{"compound": "SiH3CH3* → CH3* + SiH3* on tetragonal MoSi2(112) (Si-terminated) with 12.1 O/nm² preadsorbed", "system": "1.24 nm² cell", "method": "optB88-vdW//rev-vdW-DF2", "remark": "not checked against measurements; the surface itself rearranges; the layer rearranges into a higher form than its reference, and a lower one may exist; the layer has a lower arrangement that the search missed; may include a further rebuilding of the surface", "reaction energy (each species adsorbed separately) [eV]": -0.43}
{"compound": "non-crystalline HfO2", "system": "reaction Hf-O + H2S → Hf-SH + H-O of one molecule with one Hf-O bond, at one 2.08 Å bond picked for a low transition state and for a low product, with the attacked Hf bonded to 6 O, and the leaving O to 3 Hf at angles of 106° and 147° to the bond", "method": "r²SCAN on r²SCAN+rVV10 geometries", "remark": "the same calculation in r2SCAN+rVV10 missed its lab check on reaction energies; a learned potential made the glass; other bonds change too; the search is unsure in glasses with a metal; the attacked bond doesn't fully break", "reaction energy (from the free gas and the empty glass, negative if favourable) [eV]": 0.53}
{"compound": "reaction Al(C2H5)2(Cp)* → Al(C2H5)2* + (Cp)* on Al/Cu-terminated θ-CuAl2(101)", "method": "r²SCAN+rVV10//rev-vdW-DF2", "remark": "this method puts whole depositions too far uphill", "reaction energy (each species adsorbed separately) [eV]": -0.15}
{"compound": "amorphous Si28B6P4O75 (BPSG, 3 B : 2 P : 14 Si)", "system": "reaction P=O + HCl → P(Cl)-OH of one molecule with one P=O bond, at one 1.45 Å bond picked for a low transition state and for a low product, with the attacked P bonded to 4 O, and the double bond's O to 1 P", "method": "r²SCAN+rVV10", "remark": "this method missed its lab check on reaction energies; the glass is a bond-switching model", "reaction energy (from the free gas and the empty glass, negative if favourable) [eV]": 0.26}
{"compound": "decomposition of adsorbed SiH4 to adsorbed SiH3 and adsorbed H on silicon-terminated tetragonal WSi2(112) with 14.5 extra silicon atoms preadsorbed per square nanometer", "system": "1.24 nm² cell", "method": "optB88-vdW//rev-vdW-DF2", "remark": "not checked against measurements; the surface itself rearranges; the layer rearranges into a lower form than its reference; an adsorbed state may be short-lived; the search may have missed a lower arrangement of the layer", "reaction energy (each species adsorbed separately) [eV]": -1.70}
{"compound": "fluorine-terminated bixbyite-type In2O3(111) with a F surface density of 3.4 nm⁻²", "system": "ligand transfer F* + AlH(CH3)2 → H* + AlF(CH3)2, which hands H to a top In atom (originally bonded to 3 O and 3 F), 1.78 nm² cell", "method": "rev-vdW-DF2//r²SCAN+rVV10", "remark": "not checked against measurements", "reaction energy (from the separated reactants to the separated products) [eV]": -0.43, "reaction energy (from the separated reactants to the adsorbed products, before desorption) [eV]": -1.56, "desorption energy of the gaseous product [eV]": 1.12}
{"compound": "Mo(NH)I3*-to-Mo(HI)NI2* conversion on Mo/N-terminated beta-Mo2N(001)", "method": "RPBE//rev-vdW-DF2", "remark": "this method puts whole depositions too far uphill; the program warned about an electronic state", "reaction energy (each species adsorbed separately) [eV]": 2.11}
{"compound": "scission of surface-bound CHC(C)CH(O)CC into surface-bound CHC(C)CHO and C2 on Ir(100)", "method": "RPBE//rev-vdW-DF2", "remark": "not checked against measurements", "reaction energy (each species adsorbed separately) [eV]": -0.70}
{"compound": "surface reaction C5H5* → cyclo[CCHCHCHCH]* + H* over Pt(111)", "method": "optB88-vdW//rev-vdW-DF2", "remark": "not checked against measurements", "reaction energy (each species adsorbed separately) [eV]": 0.89}
{"compound": "non-crystalline SiO2 with 1 mol of OH per 6 mol of Si (simulation cell Si36O75H6)", "system": "reaction Si-O + CH3OH → Si-OCH3 + H-O of one molecule with one Si-O bond, at one 1.61 Å bond picked as typical, with the attacked Si bonded to 4 O, and the leaving O to 2 Si at an angle of 156° to the bond", "method": "r²SCAN+rVV10", "remark": "this method missed its lab check on reaction energies; the glass is a bond-switching model", "reaction energy (from the free gas and the empty glass, negative if favourable) [eV]": 0.61}
{"compound": "reaction N2H4* → 2 NH2* on Ru(0001) precovered with 1.3 hfac per nm²", "system": "1.59 nm² cell, hfac: hexafluoroacetylacetonate", "method": "rev-vdW-DF2", "remark": "not checked against measurements", "reaction energy (each species adsorbed separately) [eV]": -1.00}
{"compound": "amorphous La2Hf2O7", "system": "reaction Hf-O + NH3 → Hf-NH2 + H-O of one molecule with one Hf-O bond, at one 1.99 Å bond picked for a low product, with the attacked Hf bonded to 5 O, and the leaving O to 2 Hf and 2 La at angles of 95°, 124° and 127° to the bond", "method": "r²SCAN on r²SCAN+rVV10 geometries", "remark": "the same calculation in r2SCAN+rVV10 missed its lab check on reaction energies; a learned potential made the glass; other bonds change too; the search is unsure in glasses with a metal; the attacked bond doesn't fully break", "reaction energy (from the free gas and the empty glass, negative if favourable) [eV]": 0.31}
{"compound": "formation of CHOH* and O* from HCOOH* on the Rh(111) slab with Cp preadsorbed at a surface density of 1.9 nm⁻²", "system": "1.57 nm² cell", "method": "r²SCAN+rVV10//rev-vdW-DF2", "remark": "not checked against measurements; an adsorbed state may be short-lived; the slab's lower magnetic state isn't used", "reaction energy (each species adsorbed separately) [eV]": 0.05}
{"compound": "the reaction HCOOH* → COOH* + H* on Mo(110) precovered with 1.1 PhMe per nm²", "system": "1.75 nm² cell", "method": "RPBE//rev-vdW-DF2", "remark": "not checked against measurements", "reaction energy (each species adsorbed separately) [eV]": -0.53}
{"compound": "reaction Al(N(CH3)2)(hfac)* → Al(N(CH3)2)* + hfac* on Al/Cu-terminated η2-CuAl(001) (axes b < c < a)", "system": "hfac: hexafluoroacetylacetonate", "method": "RPBE//rev-vdW-DF2", "remark": "this method puts whole depositions too far uphill", "reaction energy (each species adsorbed separately) [eV]": 0.58}
{"compound": "borosilicate glass (Si30B8O72 model, Si:B = 15:4)", "system": "reaction Si-O + H2 → Si-H + H-O of one molecule with one Si-O bond, lowest found in a search over such bonds", "method": "PBE0-D3(BJ) on r²SCAN+rVV10 geometries", "remark": "the same calculation in r2SCAN+rVV10 missed its lab check on reaction energies; the glass is a bond-switching model", "reaction energy (from the free gas and the empty glass, negative if favourable) [eV]": 0.40}
{"compound": "OSG (SiCOH) with a Si-CH2-Si to Si-O-Si ratio of 1:3 (Si32C16O48H32 cell)", "system": "reaction Si-C + HBr → Si-Br + H-C of one molecule with one Si-C bond, at one 1.84 Å bond picked as typical, with the attacked Si bonded to 3 O and 1 C, and the leaving C to 2 H and 2 Si at angles of 110°, 110° and 110° to the bond", "method": "r²SCAN+rVV10", "remark": "this method missed its lab check on reaction energies; the glass is a bond-switching model", "reaction energy (from the free gas and the empty glass, negative if favourable) [eV]": 0.40}
{"compound": "otherwise adsorbate-free Si(001)-(2×1)", "system": "reaction SnH3* → SnH2* + H* (decomposition of an adsorbed fragment; the group's H moves to a surface Si atom that is three or more bonds from its site, and its Sn atom bonds to a surface Si atom that is two bonds from its site) at the two atoms of one dimer (Si-SnH3 and Si-H), 2.36 nm² cell", "method": "r²SCAN+rVV10", "remark": "not checked against measurements", "reaction energy (to the product, at the best site found) [eV]": -1.43}
{"compound": "amorphous SiO2 with a surface OH density of 4.1 nm⁻²", "system": "reaction O-H* + O-GaCl2* → (O)2GaCl* + HCl (later ligand exchange; following O-H* + GaCl3 → O-GaCl2* + HCl; the grafted Ga is bonded to one O and one OH of the surface), 1.45 nm² cell", "method": "RPBE//r²SCAN+rVV10", "remark": "not checked against measurements; one patch of a glass that a learned potential made", "reaction energy (to the separated products, at the best site found) [eV]": 1.57}
{"compound": "CoCl2* → CoCl* + Cl* on Co/Si-terminated CoSi(100) with 6.8 preadsorbed CH3 per nm²", "system": "1.17 nm² cell", "method": "rev-vdW-DF2", "remark": "this method puts whole depositions too far uphill; the layer rearranges into a higher form than its reference, and a lower one may exist", "reaction energy (each species adsorbed separately) [eV]": -0.21}
{"compound": "H-transfer step from adsorbed CH3N(C)CH2CHCH2 to the Ni(111) surface, CH3N(C)CH2CHCH2* → CH3N(C)CH2CCH2* + H*", "method": "r²SCAN+rVV10//rev-vdW-DF2", "remark": "not checked against measurements", "reaction energy (each species adsorbed separately) [eV]": 0.11}
{"compound": "non-crystalline CaMgSi2O6", "system": "reaction Si-O + NH3 → Si-NH2 + H-O of one molecule with one Si-O bond, at one 1.68 Å bond picked as typical, with the attacked Si bonded to 4 O, and the leaving O to 2 Si and 1 Mg at angles of 96° and 126° to the bond", "method": "r²SCAN on r²SCAN+rVV10 geometries", "remark": "the same calculation in r2SCAN+rVV10 missed its lab check on reaction energies; a learned potential made the glass; other bonds change too; the search is unsure in glasses with a metal; includes a lasting rearrangement of the glass", "reaction energy (from the free gas and the empty glass, negative if favourable) [eV]": 1.46}
{"compound": "AlH2(CH3)* → AlH(CH3)* + H* on Al/Ru-terminated RuAl(110)", "method": "RPBE//rev-vdW-DF2", "remark": "this method puts whole depositions too far uphill; a bond is so stretched that an adsorbate may be little more than its pieces", "reaction energy (each species adsorbed separately) [eV]": 0.05}
{"compound": "reaction Al(acac)Cl* → AlCl* + acac* on Al-terminated Ni2Al3(10-11)", "system": "acac: acetylacetonate", "method": "r²SCAN+rVV10//rev-vdW-DF2", "remark": "this method puts whole depositions too far uphill", "reaction energy (each species adsorbed separately) [eV]": 0.23}
{"compound": "clean InP(110) surface", "system": "etch step (*Cl)(*PCl)InCl2 → the surface without it + InCl3(g) (InCl3 leaving; once the site has reacted with 3 Cl2), 1.47 nm² cell", "method": "ωB97M-V//r²SCAN+rVV10", "remark": "not checked against measurements; it's only for a move to another site", "reaction energy (to the adsorbed products, before desorption) [eV]": 0.00}
{"compound": "dissociation of adsorbed SiCl2I2 into adsorbed SiClI2 and adsorbed Cl on the Si-terminated (021) surface of ZrSi2 (c < a < b setting)", "method": "rev-vdW-DF2", "remark": "not checked against measurements", "reaction energy (each species adsorbed separately) [eV]": -1.56}
{"compound": "reaction Al(CH3CH(CH2)CH3)2(CH3)* → Al(CH3CH(CH2)CH3)(CH3)* + CH3CH(CH2)CH3* on Al-terminated D023-ZrAl3(110)", "method": "r²SCAN+rVV10//rev-vdW-DF2", "remark": "this method puts whole depositions too far uphill", "reaction energy (each species adsorbed separately) [eV]": -0.03}
{"compound": "amorphous GeS2", "system": "reaction Ge-S + H2 → Ge-H + H-S of one molecule with one Ge-S bond, lowest found in a search over such bonds", "method": "rev-vdW-DF2 on r²SCAN+rVV10 geometries", "remark": "the same calculation in r2SCAN+rVV10 missed its lab check on reaction energies; a learned potential made the glass; the attacked bond doesn't fully break", "reaction energy (from the free gas and the empty glass, negative if favourable) [eV]": -0.48}
{"compound": "bare (0001) surface of β-Si3N4", "system": "etch step *NH2 + *NH → *N + NH3(g) (NH3 forming from NH2 and a neighbouring NH; once the site has reacted with 3 HBr), 1.50 nm² cell", "method": "RPBE//r²SCAN+rVV10", "remark": "not checked against measurements; the initial surface may have a lower form; the surface is metastable, as it has a lower form", "reaction energy (to the separated products) [eV]": 0.83, "reaction energy (to the adsorbed products, before desorption) [eV]": -0.26}
{"compound": "H-passivated InN(0001), except at the reaction site", "system": "reaction N2H4(g) + CH3* → N2H3* + CH4(g) (exchange with a surface group; the molecule's H atom bonds to the surface group's C atom, and the rest of the molecule stays on the surface) at a surface In atom, H on three top atoms in four, a neighbouring In bears H, 1.30 nm² cell", "method": "RPBE//r²SCAN+rVV10", "remark": "not checked against measurements; its electronic state is in doubt", "reaction energy (from the separated reactants to the separated products) [eV]": -0.21, "desorption energy of the gaseous product [eV]": -0.18}
{"compound": "decomposition of adsorbed SiH3SiH to adsorbed SiH3 and adsorbed SiH on Si/Ti-terminated Ti5Si3(0001)", "method": "optB88-vdW//rev-vdW-DF2", "remark": "not checked against measurements; the program warned about an electronic state", "reaction energy (each species adsorbed separately) [eV]": -1.04}
{"compound": "bare GaP(110)", "system": "etch step CF4(g) → CF3 (near the surface, with no covalent bond to it) + F (on 1 Ga) (CF4 breaking its C-F bond), 1.25 nm² cell", "method": "HSE06-D3(BJ)//r²SCAN+rVV10", "remark": "not checked against measurements; its electronic state is in doubt", "reaction energy (from the separated reactants to the product) [eV]": 1.89}